Simulation summary

1. CuAu-ordered In0.5Al0.5As [P-4m2, #115], point defect V_Al: r²SCAN+rVV10 with HSE06 band edges (remark: further charges may be stable) transition level above valence band (-2/-3) 1.03 eV, transition level below conduction band (-2/-3) 0.49 eV